Computed values

crystal; symmetry; theory; K_0 [GPa]
zinc-blende Si₀.₅Ge₀.₅; F4̄3m, cubic; PBE; 74
tetragonal Co₃Ru₃TiTa; P4mm, tetragonal; PET-OMat-S (machine-learned potential); 222
trigonal Ba₂SrF₆; P3̄m1, trigonal; r2SCAN; 64
hexagonal Nb₅MoN₆; P6̄m2, hexagonal; PET-OMat-S (machine-learned potential); 321